Simulation summary

crystal; case; functional; remark; r_min(O–Cu) measured from the solute [Å]; r_min(O–Mo) measured from the solute [Å]; Bader charge on the O solute atom [e]; Voronoi polyhedral volume of the O solute atom [Å^3]
O at the coincidence interface of Cu(111) with Mo(110); most stable site, one solute atom per 1.11 nm², matched at 10:8 surface cells, rotated by 5.3°, Mo strained by 0.3% and -1.7%; r2SCAN meta-GGA; an idealized interface, with no sites tried inside the Mo; 2.02; 2.02; -1.22; 8.9